Calculated properties

| Crystal | Space group | Case | Theory | Remark | Electron affinity [eV] | experimental value |
|---|---|---|---|---|---|---|
| MgSnAsP | Cc | (110) face, top layer half a layer of As, then Mg, from the bulk band edges | DFT-HSE06 | - | 3.44 | - |
| PtSnS | Pca21 | (120) face, top layer Pt, then Sn2S2, from the bulk band edges | DFT-r2SCAN | - | 4.53 | - |
| Sr5As3H | P63/mcm | (0001) face, top layer half a layer of Sr2H, then Sr3As3, from the bulk band edges | r²SCAN+rVV10 | - | 1.29 | - |
| Gd4GeO8 | Pnma | (010) face, top layer half a layer of O, then half a layer of Gd, half a layer of Gd, half a layer of O and O, from the bulk band edges | DFT-HSE06 | - | 0.61 | - |
| La3AgSiS7 | P63 | (11-20) face, top layer La, then S, La and 2 S, from the bulk band edges | DFT-r2SCAN | - | 2.18 | - |
| BiIn2IrO8 | Cmmm | (010) face, top layer 2 O, then BiIn2IrO4, from the bulk band edges | DFT-r2SCAN | - | 6.13 | - |
| Ca3In2As4 | Pnnm | (010) face, top layer Ca, then As, from the bulk band edges | DFT-HSE06 | - | 2.37 | - |
| CaCu2O3 | Pmmn | (110) face, top layer half a layer of O, then Cu, O and Ca, from the bulk band edges | DFT-r2SCAN | - | 4.39 | - |
| Cu4Ga3AlSe8 | P1 | (001) face, top layer Cu, then Se, Cu, Se and Al, from the bulk band edges | DFT-HSE06 | - | 4.10 | - |
| SnGeTe2 | Pnma | (001) surface, ending in Sn over Te, from the bulk band edges | r²SCAN+rVV10 | - | 4.21 | - |
| Sr2Al6O11 | Pnnm | (001) face, top layer AlO2 (out of AlO4), then Sr4Al2O6, from the bulk band edges | DFT-r2SCAN | - | 1.01 | - |
| Cu2Nb8O21 | C2/m | (100) face, top layer Nb, then 2 O, from the bulk band edges | DFT-HSE06 | - | 3.41 | - |
| hexagonal Gd2O3 | P-3m1 | (10-11) surface, ending in half a plane of O over Gd, from the bulk band edges | DFT-r2SCAN | - | 1.67 | Gd2O3 (Ia-3): electron affinity = 2.5 eV |
| RbTmS2 | R-3m | (10-14) surface, ending in S over RbTm, from the bulk band edges | r²SCAN+rVV10 | 4f levels left out | 2.21 | - |
| Ba3P14 | P21/c | (010) surface, ending in half a plane of Ba over P, from the bulk band edges | DFT-r2SCAN | - | 2.10 | - |
| vacancy-ordered double perovskite Cs2TeCl6 | Fm-3m | (110) surface, ending in half a plane of Cl over Cs2TeCl2, from the bulk band edges | DFT-HSE06 | - | 3.68 | - |
| Ag2SiTe3 | Cc | (11-1) surface, ending in Ag over Ag and Te, from the bulk band edges | r²SCAN+rVV10 | - | 4.50 | - |
| MgTe2O5 | Pbcn | (001) face, top layer Te, then O, from the bulk band edges | DFT-HSE06 | - | 1.72 | - |
| Ru2Ge3 | Pbcn | (110) face, top layer Ge, then Ge and 2 Ru, from the bulk band edges | DFT-r2SCAN | - | 3.96 | - |
| Zn2SnGeAs4 | I-4 | (110) surface, ending in ZnSnAs2 over As, from the bulk band edges | DFT-r2SCAN | - | 4.52 | - |
| La2MgRuO6 | R-3 | (10-14) face, top layer 2 O, then La2MgRuO2, from the bulk band edges | DFT-HSE06 | - | 3.45 | - |
| ordered FeSe1.5S0.5 | Pm | (100) face, top layer S, then Fe, from the bulk band edges | DFT-r2SCAN | - | 4.74 | - |
| beta-BaP2O6 | - | (011) face, top layer BaO, then PO2, from the bulk band edges | DFT-r2SCAN | - | 0.02 | - |
| C14H28Cu2O20 | P-1 | (010) surface, ending in HO (out of H2O) over H (out of H2O) and H, from the bulk band edges | DFT-HSE06 | - | 2.90 | - |
| FeSbO2F2 | C2/c | (110) surface, ending in half a plane of F over half a plane of Fe, F, half a plane of F and SbO, from the bulk band edges | DFT-HSE06 | - | 5.20 | - |
| chalcopyrite CdGeAs2 | I-42d | (001) face, top layer half a layer of As, then CdGe, from the bulk band edges | r²SCAN+rVV10 | - | 4.90 | - |
| YCo(CN)6 | P63/mmc | (10-10) face, top layer 2 N, then Y, from the bulk band edges | DFT-HSE06 | - | 2.81 | - |
| MgP2 | P43212 | (100) face, top layer P, then P and Mg, from the bulk band edges | DFT-r2SCAN | - | 3.52 | - |
| BaZnPF | P4/nmm | (102) face, top layer ZnF, then Ba, from the bulk band edges | DFT-HSE06 | - | 2.56 | - |
| Ba2Mg2P3 | C2/m | (10-1) face, top layer Mg, then BaP, from the bulk band edges | DFT-HSE06 | - | 2.20 | - |
| Pr3SbO7 | Cmcm | (201) face, top layer O (out of PrSbO2), then PrO (out of PrO2), O, PrO (out of PrO2) and PrSbO2, from the bulk band edges | DFT-HSE06 | 4f levels left out | 2.55 | - |
| Ag2HgSnSe2S2 | C2 | (001) face, top layer half a layer of Hg, then Se, from the bulk band edges | r²SCAN+rVV10 | - | 5.28 | - |